Calculated properties

a-InGaZnO4 cooled at a rate of 3 × 10¹² K/s, In atom (with a share of the trapped electrons; neighbours O at 2.06, 2.11, 2.14 and 2.25 Å; nearest metal Ga at 2.77 Å; 1.98 Å from the defect) at an O vacancy (charge 0; the missing O was bonded to 2 In, 1 Ga and 1 Zn; nearest metals Ga at 1.5 Å, Zn at 1.8 Å, In at 2.0 Å, In at 2.5 Å and Zn at 3.3 Å) by HSE06 on r²SCAN geometries (remark: such values missed their lab check, which had only other elements; a learned potential made the glass) → quadrupole coupling C_Q of ¹¹⁵In 138 MHz, field-gradient asymmetry η 0.55
amorphous In-Ga-Zn oxide (In:Ga:Zn = 3:1:1), In atom (bonded to 6 O; 3.89 Å from the defect) at an O vacancy (charge +2; the missing O was bonded to 3 In; nearest metals In at 2.1 Å, In at 2.2 Å, In at 2.3 Å, In at 3.2 Å and In at 3.3 Å) by LAK on r²SCAN geometries (remark: such values missed their lab check, which had only other elements; a learned potential made the glass; the sign means little, as η is near 1) → quadrupole coupling C_Q of ¹¹⁵In -177 MHz
amorphous 4:2:3 indium-gallium-zinc oxide, In atom (bonded to 6 O at 2.10 to 2.43 Å), non-defective cell, melt-quench realization 2 by r2SCAN (remark: such values missed their lab check, which had only other elements; a learned potential made the glass; the sign means little, as η is near 1) → quadrupole coupling C_Q of ¹¹⁵In 257 MHz, field-gradient asymmetry η 0.90
amorphous 2:1:1 indium-gallium-zinc oxide, In atom (bonded to 6 O; 3.91 Å from the defect) at an O vacancy (charge 0; the missing O was bonded to 1 In, 1 Ga and 1 Zn; nearest metals Zn at 1.5 Å, Ga at 1.7 Å, In at 2.1 Å, Ga at 2.9 Å and Zn at 3.5 Å) by r2SCAN (remark: such values missed their lab check, which had only other elements; a learned potential made the glass) → quadrupole coupling C_Q of ¹¹⁵In 97 MHz, field-gradient asymmetry η 0.04